Calculated properties

According to DFT-r2SCAN, Y4Au4SiGe3 in Cm ((010)-plane biaxial strain: -1.2%) has a near-Fermi-level density of states (DOS, window half-width ≈ 0.4 eV) of 0.389 states/eV per atom, a strain energy E_s of 2.786 meV per atom and a half-trace of the in-plane stress tensor (compression negative) of -1.848 GPa.
According to DFT-PBEsol, Tl2O6BrCl in R3m has an E_form of -0.32 eV per atom.